Calculated properties

TlGaUBr6 (P-31c)
functional: r²SCAN+U
U magnetic moment: 1.97 μB

V6SrO11 (Cc)
functional: r²SCAN+U
me* (21° from a*): 1.9 m_e
electron m* at 21° relative to the c axis: 5.7 m_e
me* along b: 6.6 m_e